PBEsol (partly with r2SCAN force constants) + T-matrix and Boltzmann transport gives Au on Si's site in 4H-SiC (space group P63mc) (4H polytype, hexagonal (h) Si site, neutral, 3 unpaired electrons, 1e20 defects/cm³, averaged over directions) (remark: the same calculation in r2SCAN missed its lab check; leaves out scattering by the defect's spin or reorientation; from a small supercell, whose images affect the defect strongly) a lattice thermal conductivity κL at room temperature in the mass-only approximation for defect scattering of 130 W/m-K and a LTC at room temperature with the defect modelled solely by changes in interatomic force constants of 254 W/m-K.
PBEsol (partly with r2SCAN force constants) + T-matrix and Boltzmann transport gives a N dopant on an O site in α-aluminium oxide (charge state +5, off-site N (interstitial–vacancy-like), free-carrier scattering neglected, directionally averaged) (remark: the same calculation in r2SCAN missed its lab check on dopants that give free carriers; the defect's scattering is probably a little low) a lattice heat conductivity for 1 × 10¹⁷ defects per cubic centimetre at room temperature of 36.4 W/m-K, a phononic thermal conductivity at room temperature with 1 × 10¹⁸ defects per cubic centimeter of 36.2 W/m-K, a κ_lat(300 K) at a defect concentration of 1×10¹⁹ cm⁻³ of 33.9 W/m-K, a lattice heat conductivity for 1 × 10²⁰ defects per cubic centimetre at room temperature of 23.5 W/m-K and a lattice part of the thermal conductivity at room temperature with 1 × 10²¹ defects per cm³ of 11.0 W/m-K.
r2SCAN + T-matrix and Boltzmann transport gives H on As's site in zinc-blende GaAs (space group F-43m) (charge +2, H relaxed off the site, no free-carrier scattering, 1e20 defects/cm³) (remark: this method missed its lab check on dopants that give free carriers; rough, as an atom is too loosely held to be harmonic) a lattice thermal conductivity κL at room temperature in the mass-only approximation for defect scattering of 34.8 W/m-K.
HSE06 (partly with r2SCAN force constants) + T-matrix and Boltzmann transport gives a Sb dopant on a Ga site in wurtzite gallium(III) nitride (space group No. 186) (neutral defects, 1 × 10²⁰ cm⁻³, directionally averaged) (remark: the same calculation in r2SCAN missed its lab check) a lattice thermal conductivity κL at room temperature in the mass-only approximation for defect scattering of 164 W/m-K and a LTC at room temperature with the defect modelled solely by changes in interatomic force constants of 109 W/m-K.
HSE06 (partly with r2SCAN force constants) + T-matrix and Boltzmann transport gives a P dopant on an O site in bixbyite indium sesquioxide (charge state +5, P relaxed off-center, resembling an interstitial–vacancy pair, free-carrier scattering neglected) (remark: the same calculation in r2SCAN missed its lab check on dopants that give free carriers; the defect's scattering is probably a little low; may not be converged in the phonon mesh; rough, as an atom is too loosely held to be harmonic) a lattice heat conductivity for 1 × 10¹⁷ defects per cubic centimetre at room temperature of 12.7 W/m-K, a phononic thermal conductivity at room temperature with 1 × 10¹⁸ defects per cubic centimeter of 12.3 W/m-K, a κ_lat(300 K) at a defect concentration of 1×10¹⁹ cm⁻³ of 10.1 W/m-K and a lattice heat conductivity for 1 × 10²⁰ defects per cubic centimetre at room temperature of 5.70 W/m-K.
HSE06 (partly with r2SCAN force constants) + T-matrix and Boltzmann transport gives an As dopant on a B site in c-boron nitride (charge-neutral) (remark: the same calculation in r2SCAN missed its lab check; from a small supercell, whose images affect the defect strongly) a lattice heat conductivity for 1 × 10¹⁷ defects per cubic centimetre at room temperature of 898 W/m-K, a phononic thermal conductivity at room temperature with 1 × 10¹⁸ defects per cubic centimeter of 851 W/m-K, a κ_lat(300 K) at a defect concentration of 1×10¹⁹ cm⁻³ of 636 W/m-K, a lattice heat conductivity for 1 × 10²⁰ defects per cubic centimetre at room temperature of 281 W/m-K and a lattice part of the thermal conductivity at room temperature with 1 × 10²¹ defects per cm³ of 87.7 W/m-K.
r2SCAN + T-matrix and Boltzmann transport predicts that a Na dopant on a Mg site in B1 magnesia (q = -1, no scattering by free electrons or holes) (remark: this method missed its lab check on dopants that give free carriers; the defect's scattering is probably a little low) has a lattice heat conductivity for 1 × 10¹⁷ defects per cubic centimetre at room temperature of 53.8 W/m-K, a phononic thermal conductivity at room temperature with 1 × 10¹⁸ defects per cubic centimeter of 53.7 W/m-K, a κ_lat(300 K) at a defect concentration of 1×10¹⁹ cm⁻³ of 53.4 W/m-K, a lattice heat conductivity for 1 × 10²⁰ defects per cubic centimetre at room temperature of 50.1 W/m-K and a lattice part of the thermal conductivity at room temperature with 1 × 10²¹ defects per cm³ of 36.0 W/m-K.
r2SCAN + T-matrix and Boltzmann transport gives a Br dopant on a N site in wurtzite aluminium nitride (charge +2, defect conc. 1E20 cm-3, w/o free-carrier scattering) (remark: this method missed its lab check on dopants that give free carriers; the defect's scattering is probably a little low) an in-plane (⊥ c) lattice thermal conductivity at room temperature of 126 W/m-K and a phonon thermal conductivity parallel to the c-axis at room temperature of 125 W/m-K.
HSE06 (partly with r2SCAN force constants) + T-matrix and Boltzmann transport gives Pt on Ga's site in beta-Ga2O3 (space group C2/m) (octahedral Ga site, charge +1, no free-carrier scattering, 1e20 defects/cm³, averaged over directions) (remark: the same calculation in r2SCAN missed its lab check on dopants that give free carriers; the defect's scattering is probably a little low) a LTC at room temperature with the defect modelled solely by changes in interatomic force constants of 15.4 W/m-K.
r2SCAN + T-matrix and Boltzmann transport gives an Au dopant on a Ge site in zinc blende Ge0.5Si0.5 (ordered host, 1×10²⁰ defects per cm³ in charge state -1, excluding free-carrier scattering) (remark: this method missed its lab check on dopants that give free carriers; rough, as its electronic state depends on the k-points; the real, disordered material conducts heat much less well; sensitive to a small gap between the defect's levels) a lattice thermal conductivity κL at room temperature in the mass-only approximation for defect scattering of 46.1 W/m-K and a LTC at room temperature with the defect modelled solely by changes in interatomic force constants of 32.8 W/m-K.
HSE06 (partly with r2SCAN force constants) + T-matrix and Boltzmann transport predicts that As on Ge's site in rutile GeO2 (space group P42/mnm) (charge +1, no free-carrier scattering, 1e20 defects/cm³, averaged over directions) (remark: the same calculation in r2SCAN missed its lab check on dopants that give free carriers; the defect's scattering is probably a little low; the change in the bonds probably reaches beyond the atoms calculated) has a lattice thermal conductivity at room temperature with a boundary scattering length of 20 nm of 14.7 W/m-K, a lattice thermal conductivity at room temperature with a boundary scattering length of 100 nm of 26.7 W/m-K and a lattice thermal conductivity at room temperature with a boundary scattering length of 1000 nm of 41.0 W/m-K.
r2SCAN + T-matrix and Boltzmann transport gives Sc on Si's site in diamond cubic Si (space group Fd-3m) (charge -1, no free-carrier scattering, 1e20 defects/cm³) (remark: this method missed its lab check on dopants that give free carriers; its structure depends on the supercell's size) a lattice thermal conductivity at room temperature with a boundary scattering length of 20 nm of 12.4 W/m-K, a lattice thermal conductivity at room temperature with a boundary scattering length of 100 nm of 22.5 W/m-K and a lattice thermal conductivity at room temperature with a boundary scattering length of 1000 nm of 33.9 W/m-K.
r2SCAN + T-matrix and Boltzmann transport predicts that a Sn dopant on a Zn site in ZnInGaO4 (IGZO) (space group No. 160) (ordered host, defect charge +2, defect density 1E20/cm³, carrier scattering of phonons omitted, direction-averaged) (remark: this method missed its lab check on dopants that give free carriers; the defect's scattering is probably a little low; the real, disordered material conducts heat much less well) has a lattice thermal conductivity at room temperature with a boundary scattering length of 20 nm of 5.16 W/m-K, a lattice thermal conductivity at room temperature with a boundary scattering length of 100 nm of 8.89 W/m-K and a lattice thermal conductivity at room temperature with a boundary scattering length of 1000 nm of 15.0 W/m-K.
PBEsol (partly with r2SCAN force constants) + T-matrix and Boltzmann transport predicts that a Ge dopant on a Si site in β-trisilicon tetranitride (1×10²⁰ cm⁻³ defects in the -2 charge state, Ge displaced on relaxation into an interstitial–vacancy-like pair, without phonon–carrier scattering) (remark: the same calculation in r2SCAN missed its lab check on dopants that give free carriers; the defect's scattering is probably a little low; may not be converged in the phonon mesh; this method makes the pure crystal's conductivity far too high) has an in-plane (⊥ c) lattice thermal conductivity at room temperature of 52.2 W/m-K and a phonon thermal conductivity parallel to the c-axis at room temperature of 91.5 W/m-K.
r2SCAN + T-matrix and Boltzmann transport gives a Ga dopant on a Sn site in rutile stannic oxide (space group No. 136) (direction-averaged, defect charge -1, carrier-phonon scattering not included) (remark: this method missed its lab check on dopants that give free carriers; the defect's scattering is probably a little low) a lattice heat conductivity for 1 × 10¹⁷ defects per cubic centimetre at room temperature of 47.1 W/m-K, a phononic thermal conductivity at room temperature with 1 × 10¹⁸ defects per cubic centimeter of 47.1 W/m-K, a κ_lat(300 K) at a defect concentration of 1×10¹⁹ cm⁻³ of 46.7 W/m-K, a lattice heat conductivity for 1 × 10²⁰ defects per cubic centimetre at room temperature of 43.3 W/m-K and a lattice part of the thermal conductivity at room temperature with 1 × 10²¹ defects per cm³ of 28.7 W/m-K.
HSE06 (partly with r2SCAN force constants) + T-matrix and Boltzmann transport predicts that an As dopant on a Zn site in wurtzite zinc(II) oxide (space group No. 186) (+1 charge state, 1 × 10²⁰ defects per cm³, excluding scattering by free carriers, isotropic average) (remark: the same calculation in r2SCAN missed its lab check on dopants that give free carriers; the defect's scattering is probably a little low) has a LTC at room temperature with the defect modelled solely by changes in interatomic force constants of 26.2 W/m-K.
r2SCAN + T-matrix and Boltzmann transport gives B at a substitutional site in cubic diamond (carbon) (neutral charge state, 1 unpaired electron, defect concentration 1 × 10²⁰ cm⁻³) (remark: this method missed its lab check; leaves out scattering by the defect's spin or reorientation; the change in the bonds probably reaches beyond the atoms calculated; rough, as its electronic state depends on the k-points; the force constants are rough; sensitive to a small gap between the defect's levels) a lattice thermal conductivity κL at room temperature in the mass-only approximation for defect scattering of 2310 W/m-K and a LTC at room temperature with the defect modelled solely by changes in interatomic force constants of 1280 W/m-K.
r2SCAN + T-matrix and Boltzmann transport predicts that interstitial Cu in zinc-blende BP (space group F-43m) (charge +1, no free-carrier scattering) (remark: this method missed its lab check on dopants that give free carriers) has a lattice heat conductivity for 1 × 10¹⁷ defects per cubic centimetre at room temperature of 468 W/m-K, a phononic thermal conductivity at room temperature with 1 × 10¹⁸ defects per cubic centimeter of 439 W/m-K, a κ_lat(300 K) at a defect concentration of 1×10¹⁹ cm⁻³ of 353 W/m-K, a lattice heat conductivity for 1 × 10²⁰ defects per cubic centimetre at room temperature of 188 W/m-K and a lattice part of the thermal conductivity at room temperature with 1 × 10²¹ defects per cm³ of 58.7 W/m-K.
PBEsol (partly with r2SCAN force constants) + T-matrix and Boltzmann transport predicts that P on Hf's site in monoclinic HfO2 (space group P21/c) (charge +1, P relaxed off the site, no free-carrier scattering, averaged over directions) (remark: the same calculation in r2SCAN missed its lab check on dopants that give free carriers; the defect's scattering is probably a little low; the host's anharmonic force constants fit less well than usual) has a lattice heat conductivity for 1 × 10¹⁷ defects per cubic centimetre at room temperature of 13.1 W/m-K, a phononic thermal conductivity at room temperature with 1 × 10¹⁸ defects per cubic centimeter of 13.0 W/m-K, a κ_lat(300 K) at a defect concentration of 1×10¹⁹ cm⁻³ of 12.3 W/m-K, a lattice heat conductivity for 1 × 10²⁰ defects per cubic centimetre at room temperature of 8.82 W/m-K and a lattice part of the thermal conductivity at room temperature with 1 × 10²¹ defects per cm³ of 4.00 W/m-K.